Computed values

BaAc2SbTe2 in P-3m1 by r2SCAN+rVV10 => net spin moment 0.0 μ_B/atom
RbLiO<sub>2</sub> in P2<sub>1</sub>/c by r2SCAN => net spin moment 0.0 μ_B/atom
Ir<sub>15</sub>Ga<sub>16</sub> in Fm-3m by r2SCAN => net spin moment 0.0 μ_B/atom
Li2HfTe3 in C2/m by r2SCAN+rVV10 => net spin moment 0.0 μ_B/atom
PdAg3 in Pmm2 by r2SCAN => net spin moment 0.0 μ_B/atom
CaNi4O8 in R-3m by r2SCAN+U => net spin moment 0.0 μ_B/atom
MgBe<sub>2</sub>(PO<sub>4</sub>)<sub>2</sub> in R3 by HSE06 => net spin moment 0.0 μ_B/atom
TiMoC2 in R-3m by r2SCAN => net spin moment 0.0 μ_B/atom